Bi2 S1 Sc6 Se11 (Pm, no. 6)
functional: r²SCANh
remark: doubtful: it includes the strain energy of another functional's geometry
energy of mixing from Sc3BiS6 and Sc3BiSe6 in the P21/m structure: -3.351 meV/atom